At the r2SCAN level, GaTaO4 (space group Cmmm, No. 65) shows a m*_DOS (electrons) of 0.76 m_e, a NC (300 K) of 1.7e+19 cm^-3, an energy separation between the two lowest conduction bands of 2.21 eV, a valence-band hole effective mass of 1.8 m_e, a DOS effective mass m*_DOS (holes) of 1.8 m_e and a valence-band effective DOS at 300 K of 6e+19 cm^-3.
According to r²SCAN+rVV10, C6H2O2Br4 (space group P2_1/c, No. 14) has a m*_DOS (electrons) of 0.96 m_e, a NC (300 K) of 2.4e+19 cm^-3, an energy separation between the two lowest conduction bands of 0.08 eV, a valence-band hole effective mass of 5.1 m_e, a DOS effective mass m*_DOS (holes) of 7.4 m_e and a valence-band effective DOS at 300 K of 5.1e+20 cm^-3.
According to r2SCAN, LaHgO2Cl (space group P2_1/m, No. 11) has a m*_DOS (electrons) of 0.71 m_e, a NC (300 K) of 1.5e+19 cm^-3, an energy separation between the two lowest conduction bands of 0.84 eV, a valence-band hole effective mass of 3.2 m_e, a DOS effective mass m*_DOS (holes) of 4.8 m_e and a valence-band effective DOS at 300 K of 2.6e+20 cm^-3.
At the r²SCAN+rVV10 level, C6H9KO8 (space group P2_1, No. 4) shows a m*_DOS (electrons) of 2.2 m_e, a NC (300 K) of 8.3e+19 cm^-3, an energy separation between the two lowest conduction bands of 0.35 eV, a valence-band hole effective mass of 9.3 m_e, a DOS effective mass m*_DOS (holes) of 10 m_e and a valence-band effective DOS at 300 K of 8.2e+20 cm^-3.
At the r2SCAN level, KAc(NH2)4 (space group C2/c, No. 15) shows a m*_DOS (electrons) of 0.46 m_e, a NC (300 K) of 7.8e+18 cm^-3, an energy separation between the two lowest conduction bands of 1.64 eV, a valence-band hole effective mass of 5.4 m_e, a DOS effective mass m*_DOS (holes) of 5.0 m_e and a valence-band effective DOS at 300 K of 2.8e+20 cm^-3.
According to r²SCAN+rVV10, ordered KLiTe0.5Se0.5 (space group P4mm, No. 99) has a m*_DOS (electrons) of 0.30 m_e, a NC (300 K) of 4.1e+18 cm^-3, an energy separation between the two lowest conduction bands of 0.81 eV, a valence-band hole effective mass of 1.1 m_e, a DOS effective mass m*_DOS (holes) of 4.9 m_e and a valence-band effective DOS at 300 K of 2.7e+20 cm^-3.
At the r2SCAN level, FrPH4 (space group Cmcm) shows a m*_DOS (electrons) of 1.7 m_e, a NC (300 K) of 5.6e+19 cm^-3, an energy separation between the two lowest conduction bands of 0.39 eV, a valence-band hole effective mass of 1.0 m_e, a DOS effective mass m*_DOS (holes) of 2.6 m_e and a valence-band effective DOS at 300 K of 1e+20 cm^-3.
At the r2SCAN level, Cs3Rb3Zn2O5 (space group Cm, No. 8) shows a m*_DOS (electrons) of 0.41 m_e, a NC (300 K) of 6.6e+18 cm^-3, an energy separation between the two lowest conduction bands of 1.35 eV, a valence-band hole effective mass of 15 m_e, a DOS effective mass m*_DOS (holes) of 17 m_e and a valence-band effective DOS at 300 K of 1.8e+21 cm^-3.
At the r2SCAN level, Cu2CdGeSeS3 (space group Cm) shows a m*_DOS (electrons) of 0.13 m_e, a NC (300 K) of 1.1e+18 cm^-3, an energy separation between the two lowest conduction bands of 1.47 eV, a valence-band hole effective mass of 0.90 m_e, a DOS effective mass m*_DOS (holes) of 1.9 m_e and a valence-band effective DOS at 300 K of 6.6e+19 cm^-3.
At the r2SCAN level, Na2BaSr2Sn2 (space group R-3m, No. 166) shows a m*_DOS (electrons) of 1.2 m_e, a NC (300 K) of 3.3e+19 cm^-3, an energy separation between the two lowest conduction bands of 0.14 eV, a valence-band hole effective mass of 0.86 m_e, a DOS effective mass m*_DOS (holes) of 1.3 m_e and a valence-band effective DOS at 300 K of 3.7e+19 cm^-3.
At the r2SCAN level, Ba4HfTi3O12 (space group I4mm) shows a m*_DOS (electrons) of 1.2 m_e, a NC (300 K) of 3.4e+19 cm^-3, an energy separation between the two lowest conduction bands of 0.15 eV, a valence-band hole effective mass of 1.7 m_e, a DOS effective mass m*_DOS (holes) of 3.1 m_e and a valence-band effective DOS at 300 K of 1.4e+20 cm^-3.
According to r2SCAN, Ag2Cr2VS6 (space group C2/m, No. 12) has a m*_DOS (electrons) of 2.1 m_e, a NC (300 K) of 7.5e+19 cm^-3, a separation between the lowest conduction band and the next one of the same spin of 0.00 eV, an energy distance to the bottom of the conduction band of opposite spin of 0.54 eV, a valence-band hole effective mass of 2.4 m_e and a DOS effective mass m*_DOS (holes) of 3.3 m_e.
According to r2SCAN, SrMgZn2F8 (space group Cmmm) has a m*_DOS (electrons) of 0.53 m_e, a NC (300 K) of 9.7e+18 cm^-3, an energy separation between the two lowest conduction bands of 3.10 eV, a valence-band hole effective mass of 5.6 m_e, a DOS effective mass m*_DOS (holes) of 16 m_e and a valence-band effective DOS at 300 K of 1.5e+21 cm^-3.
At the r²SCAN+U level, NaCuNiF6 (space group P-31c, No. 163) shows a m*_DOS (electrons) of 39 m_e, a NC (300 K) of 6e+21 cm^-3, a separation between the lowest conduction band and the next one of the same spin of 0.00 eV, a DOS effective mass m*_DOS (holes) of 39 m_e, a valence-band effective DOS at 300 K of 6.1e+21 cm^-3 and a VB1–VB2 splitting in the spin channel of the VBM of 0.00 eV.
According to r²SCAN+rVV10, Li4SmTm3Te8 (space group R-3m, No. 166) has a m*_DOS (electrons) of 0.95 m_e, a NC (300 K) of 2.3e+19 cm^-3, an energy separation between the two lowest conduction bands of 0.00 eV, a valence-band hole effective mass of 0.58 m_e, a DOS effective mass m*_DOS (holes) of 1.9 m_e and a valence-band effective DOS at 300 K of 6.4e+19 cm^-3.
At the r²SCAN+rVV10 level, KLiCeBr6 (space group P-31c, No. 163) shows a m*_DOS (electrons) of 38 m_e, a NC (300 K) of 5.9e+21 cm^-3, an energy separation between the two lowest conduction bands of 0.00 eV, a valence-band hole effective mass of 10 m_e, a DOS effective mass m*_DOS (holes) of 20 m_e and a valence-band effective DOS at 300 K of 2.2e+21 cm^-3.